| crystal | theory | remark | specific resistance [fΩ m²] | mean electron reflection probability [%] | Landauer conductance per area [×10¹⁵ S/m²] |
|---|---|---|---|---|---|
| (50-52) twin boundary in WC-type WC | r2SCAN + Landauer transport | this method missed its lab check on pure metals' clean boundaries | 11.3 | 75.5 | 0.06685 |